DFT results

According to PBEsol+D3(BJ), the copper zinc telluride CuZn3Te4 in P-43m, cubic ((110) in-plane biaxial strain of -2%) has a DOS within ~0.2 eV of E_F of 0.473 states/eV per atom.